Compound, Space group, Functional, ΔHf [eV/atom]
tantalum vanadium carbide TaV2C, "Cmcm, no. 63", r2SCAN meta-GGA, -0.47